First-principles data

amorphous In-Ga-Zn oxide (In:Ga:Zn = 3:2:1), Ga atom (bonded to 4 O at 1.81 to 1.99 Å), defect-free, quenched sample 2; LAK on r2SCAN geometries (remark: such values missed their lab check; a learned potential made the glass); ⁷¹Ga quadrupolar coupling constant C_Q: 28.4 MHz
gas-phase reaction GeCl4 + H2O → GeCl3(OH) + HCl; ωB97M(2)//PBE0-D3(BJ) (remark: not checked against measurements; the barrier from the reactants' complex may be much higher); HTS − ΣH(separated reactants) at 298 K, one step: 96.4 kJ/mol
amorphous In-Ga-O with In:Ga = 1:5, nearest metal to an H on metal at an O vacancy holding two H (charge 0); LAK on r2SCAN geometries (remark: such values missed their lab check; a learned potential made the glass); mean abs(C_Q) of ⁷¹Ga for 4 sites with Ga as that atom: 25.9 MHz; ⁷¹Ga nuclear quadrupole coupling constant C_Q (smallest absolute value, 4 sites with Ga in that position): 13.6 MHz; greatest absolute value of e²qQ/h (C_Q) for ⁷¹Ga among 4 such sites occupied by gallium: 34.3 MHz; 1σ site-to-site scatter of the unsigned ⁷¹Ga quadrupole coupling C_Q (e²qQ/h) for 4 sites where the atom in question is Ga: 8.8 MHz
In2O3 in the amorphous state, H atom (neighbours In at 1.73 Å (which has 4 O), In at 2.00 Å (5 O); nearest O at 2.32 and 2.75 Å) at interstitial H (charge -1; as H on metal; nearest metals In at 1.7 Å, In at 2.0 Å, In at 3.0 Å, In at 3.1 Å and In at 3.1 Å); r2SCAN (remark: such values missed their lab check, which had only other elements; a learned potential made the glass; usually not the lowest form at this charge; includes a lasting rearrangement of the glass); C_Q (e²qQ/h) of ²H: 0.070 MHz; quadrupole asymmetry parameter η: 0.26